DFT results

1. saddle-point geometry for N migrating into the ferromagnetic Ni(111) surface, N overlayer of areal density 4.2 nm⁻² (2 atoms per cell), most weakly held atom between its optimal sites on the surface and no more than 2.15 Å beneath it, remainder left adsorbed: rev-vdW-DF2 (remark: the saddle leads to a state with another adatom moved) largest displacement of a host atom (in the cell, from all its N atoms together) 0.98 Å, strain energy of the host lattice (in the cell, from all its N atoms together) 1.71 eV
2. the transition state for diffusion of B into the Ru(10-10) surface, 1.4 B atoms/nm², between its most stable site up to 2.15 Å deep and that 2.15 to 4.3 Å deep: rev-vdW-DF2 largest displacement of a host atom 0.49 Å, strain energy of the host lattice 2.76 eV
3. subsurface interstitial N under the W(100) surface, 1.2 N atoms/nm², most stable site up to 2.15 Å deep: rev-vdW-DF2 largest displacement of a host atom 0.66 Å, strain energy of the host lattice 1.64 eV
4. transition state for diffusion of F into the Si/Ti-terminated C54-TiSi2(131) surface, axes a < b < c, the most weakly bound atom of an adsorbed layer of 9.5 F atoms/nm² (7 per cell), with the others left on the surface, between its most stable site up to 2.15 Å deep and that 2.15 to 4.3 Å deep: rev-vdW-DF2 (remark: the saddle leads to a state with a displaced host atom) largest displacement of a host atom (in the cell, from all its F atoms together) 1.04 Å, strain energy of the host lattice (in the cell, from all its F atoms together) 3.57 eV
5. atomic hydrogen incorporated interstitially just below the (100)-oriented Mo surface, most stable subsurface site at depths of 2.15 to 4.3 Å, 1.3 H per nm²: rev-vdW-DF2 largest displacement of a host atom 0.12 Å, strain energy of the host lattice 0.22 eV
6. H absorbed interstitially beneath the N-terminated (10-11) surface of ε-phase TaN, 9.5 H/nm² adlayer (8 per cell), weakest-bound atom placed in its most stable position 2.15 to 4.3 Å beneath the surface, all others adsorbed: rev-vdW-DF2 largest displacement of a host atom (in the cell, from all its H atoms together) 0.14 Å, strain energy of the host lattice (in the cell, from all its H atoms together) 0.77 eV
7. activated complex for fluorine diffusion into the (110) face of copper, 1.8 F·nm⁻², surface ⇄ 2.15–4.3 Å subsurface, most stable sites: rev-vdW-DF2 (remark: a whole plane shifted sideways, so it may depend on the slab's size; the saddle leads to a state with a displaced host atom) largest displacement of a host atom 1.44 Å, strain energy of the host lattice 2.14 eV
8. subsurface interstitial C under the Ni-terminated δ-Ni2Si(100) surface, axes b < a < c, 1.9 C atoms/nm², most stable site up to 2.15 Å deep: rev-vdW-DF2 largest displacement of a host atom 0.79 Å, strain energy of the host lattice 0.57 eV